Simulation summary

hybrid DFT (HSE06) gives the Sn(Ga)–Ca(Ga) center in β-gallium oxide (space group C2/m) (charge +1, spin 1/2, on the Ga site with 6 O at a mean 2.00 Å and the Ga site with 6 O at a mean 2.00 Å, about C1 symmetry, nucleus: Ga with 4 O at 1.81 to 1.90 Å, 1.9 Å from the atom with the most spin) (remark: the isotropic part lacks core polarization) a principal value of A(⁶⁹Ga) closest to zero of -70.7 MHz, an intermediate-magnitude principal value of the ⁶⁹Ga hyperfine tensor of -75.4 MHz and a largest-magnitude principal value of the ⁶⁹Ga hyperfine tensor of -77.4 MHz.
rev-vdW-DF2 predicts that WF6(ads) on Si-terminated t-WSi2(112) (H precoverage = 7.2 nm⁻²) (slab area 1.24 × 10⁻¹⁴ cm² per cell) (remark: the layer rearranges into a higher form than its reference, and a lower one may exist) has a net Bader charge of the adsorbate of -1.37 e, an adsorption-induced work function change of 0.33 eV and a harmonic ν_max of the adsorbate of 678 cm^-1.
rev-vdW-DF2 gives the reaction TiCl4* → TiCl3* + Cl* on Al-terminated γ-TiAl(110) precovered with 8.8 H per nm² (slab area 1.37 × 10⁻¹⁴ cm² per cell) (remark: this method missed its lab check on clean surfaces' barriers) an ETS − EIS, with the adsorbed reactant as initial state of 0.48 eV, an Ea,app (from the gas-phase reactant) of -1.93 eV and a TS energy shift, covered minus clean surface, gas-referenced of -0.07 eV.
DD-r²SCAN predicts that a Se(C) center in carbon (space group Fd-3m) (total magnetization (μB): 1 for q = +1, 0 for q = 0) has a charge-state transition level (0/+) referenced to the VBM of 4.08 eV and a charge-state transition level (0/+) under the CBM of 1.50 eV.
r²SCAN+rVV10 gives the band of the Si-O stretch of OH bonded to Si (2 modes per cell) at the reacting site before the step Hf-O-H* + InMe3 → Hf-O-InMe2* + CH4 (earlier: HfCl4 binds at O-H and loses Cl as HCl, then H2O replaces the grafted group's Cl with OH, releasing HCl (three times)) on α-cristobalite SiO2(101) slab bearing 4.9 single silanols (≡Si-OH) per square nanometer of surface (computational cell 1.6 nm² in area) (remark: not checked against measurements) an out-of-plane IR intensity per cell of 110 km/mol.
hybrid DFT (HSE06) gives the V(Mg)–Ga(Mg) center in magnesium oxide (energetically preferred configuration in each charge state) (remark: the supercell may bias an open shell's anisotropy; not checked against measurements) a lowest principal value of the elastic dipole tensor for q = +1, EF = E_VBM (positive = expansive) of -0.6 eV, a middle of the three eigenvalues of the elastic dipole P, charge state q = +1, Fermi level pinned at the VBM, P > 0 for expansion of 1.1 eV and a largest principal elastic dipole component, q = +1, Fermi level referenced to and set at the VBM (positive sign for lattice dilation) of 2.3 eV.
PBEsol ΔSCF on r²SCAN+rVV10 geometries predicts that an F atom (bonded to W; F-W 1.84 Å; one of 2 alike) of intact adsorbed WF6 on clean (10-10) surface of GaN (areal coverage of 1.01 per square nanometer) (remark: its lab check passed, but had no case like this; partly dissociated, with a bond stretched by over 18%; less sure, as electrons probably drifted into a level that the hole pulls down) has a F 1s BE (vs. E_vac of the adsorbate-free surface, one-point calibration to experiment) of 690.25 eV.
DFT-PBEsol predicts that the band of the O-H stretch of OH bonded to two Al (mixed with the O-H stretch of weakly hydrogen-bonded OH bonded to two Al; one mode per cell) at the reacting site before the step O-H* + (O)2MoF4* → (O)3MoF3* + HF (earlier: MoF6 binds at O-H and loses F as HF, then the grafted group loses F as HF to another O-H) on (0001)-oriented α-Al2O3 with a hydroxylated surface (15.3 bridging OH sites/nm²) (computational cell 1.4 nm² in area) (remark: such values missed their lab check in r2SCAN+rVV10) has a harmonic frequency ω of 3677 cm^-1.